Computed values

[RPBE] cubic Al3 Sc1 (Pm-3m), vacancy–carbon complex (v_Al–C_i) (remark: not checked against measurements): E_f − E_f,min for C sites, Al-rich limit bounded by zero native defect formation energy = 1.34 eV, E_f − E_f,min for C sites, Sc-rich limit bounded by zero native defect formation energy = 0.59 eV, formation energy above that of the most favorable C site, for chemical potentials at the middle of their allowed range = 0.97 eV
[GGA-PBEsol] orthorhombic Al1 Cu3 (Pmmn), vacancy–carbon complex (v_Al–C_i), with the a axis shorter than b (remark: not checked against measurements; a lower pair with a displaced host atom isn't counted; only metastable, as the same atoms are lower as a pair): E_f − E_f,min for C sites, Cu-rich limit bounded by zero native defect formation energy = 1.24 eV, E_f − E_f,min for C sites, Al-rich limit bounded by zero native defect formation energy = 1.82 eV, formation energy above that of the most favorable C site, for chemical potentials at the middle of their allowed range = 1.53 eV
[GGA-PBEsol] Al6Re (Cmcm), interstitial C next to a vacancy of Re (remark: not checked against measurements; a host atom left its site as it relaxed; may depend on the cell's size): E_f − E_f,min for C sites, Al-rich limit bounded by zero native defect formation energy = 0.00 eV, E_f − E_f,min for C sites, Re-rich limit bounded by zero native defect formation energy = 1.81 eV, formation energy above that of the most favorable C site, for chemical potentials at the middle of their allowed range = 0.51 eV
[RPBE] AuAl (P21/m), rearranged defect that replaces one Au with C, cell with β = 92° (remark: not checked against measurements; a lower pair with a displaced host atom isn't counted): E_f − E_f,min for C sites, Au-rich limit bounded by zero native defect formation energy = 0.03 eV, E_f − E_f,min for C sites, Al-rich limit bounded by zero native defect formation energy = 0.03 eV, formation energy above that of the most favorable C site, for chemical potentials at the middle of their allowed range = 0.03 eV
[GGA-PBEsol] cubic Co1 Si2 (Fm-3m), additional atom of carbon, having taken the site of one Co, which it pushed off (remark: not checked against measurements; probably only metastable against splitting into two defects): E_f − E_f,min for C sites, Co-rich limit bounded by zero native defect formation energy = 0.37 eV, E_f − E_f,min for C sites, Si-rich limit bounded by zero native defect formation energy = 1.23 eV, formation energy above that of the most favorable C site, for chemical potentials at the middle of their allowed range = 0.80 eV
[RPBE] cubic Rh (Fm-3m), vacancy–carbon complex (v_Rh–C_i) (remark: not checked against measurements): defect formation energy relative to the lowest-energy C site = 1.28 eV
[RPBE] hexagonal Si2 V1 (P6_222), carbon interstitial defect (C_i) (remark: not checked against measurements): E_f − E_f,min for C sites, Si-rich limit bounded by zero native defect formation energy = 0.84 eV